Compound & Space group & System & Method & Remark & Result \\
\hline
SrIr2Zn & R-3m & - & r2SCAN meta-GGA & - & resistivity ρ at 300 K 66.4 μΩ cm \\
InGeAlTe3 & P3m1 & - & DFT-LDA & doubtful: it includes the strain energy of another functional's geometry & enthalpy of formation -0.20 eV atom⁻¹ \\
PtCo$_3$Si$_4$ & R3 & - & r2SCAN+rVV10 & - & calculated E$_g$ 0.00 eV \\
Ga$_5$P$_2$As$_2$Sb & R3m & - & GAM & - & calculated E$_g$ 0.00 eV \\
La4TeSe3At4 & Cm & - & rVV10 & - & K$_0$ 24 GPa \\
HfZrTaNb$_5$S$_{12}$ & P1 & - & GGA-PBEsol & - & polycrystalline transverse sound velocity 2.915 km s⁻¹; Θ$_D$ (elastic) 351.7 K \\
MgNb$_2$Ni$_3$ & P4/mmm & +1.6% biaxial strain in the (001) plane & PBEsol+SOC & - & near-Fermi-level density of states (DOS, window half-width ≈ 0.2 eV) 0.795 states/eV per atom \\
La2Se3S & Imm2 & - & r2SCAN meta-GGA & doubtful & harmonic mean of the directional hole effective masses 0.557 m_0 \\
LiTiCu$_4$ & F-43m & on the lattice of LiZrCu4 & PET-OMAD-S (machine-learned potential) & - & lowest zone-center optical phonon frequency (negative if imaginary) 84.10 cm^-1 \\
CuAuIn$_4$ & P4/mmm & - & r2SCAN meta-GGA & without LO-TO splitting & highest Γ-point phonon frequency 162 cm^-1 \\
MgYAuGa & F-43m & +1% uniaxial strain along [110] & r2SCAN+SOC & - & V/N 20.3 Å³ per atom \\
BaSn$_2$N$_2$ & R-3m & - & vdW-DF2 & doubtful: it relaxed to a cell whose proportions differ from the given one's by over 8% & average electron effective mass 0.13 m_0 \\
YNiHgSn$_2$ & I-4m2 & - & DFT-LDA & - & lowest zone-center optical phonon frequency (negative if imaginary) -51.08 cm^-1 \\
Sr2IrH5 & I4mm & +3.6% uniaxial strain along [001] & PET-OMAD-S (machine-learned potential) & - & lowest zone-center optical phonon frequency (negative if imaginary) 113.4 cm^-1 \\
BaYPd$_2$P$_2$ & P-3m1 & - & DFT-LDA & - & V/N 20.4 Å³ per atom \\
Sr$_2$MnO$_3$ & C2/m & - & r2SCAN meta-GGA & - & near-Fermi-level density of states (DOS, window half-width ≈ 0.4 eV) 0.107 states/eV per atom; spin polarization near E$_F$ 7.52 %; highest Γ-point phonon frequency of the simulation cell 547.2 cm^-1; maximum atom-resolved spin moment 3.167 μ_B \\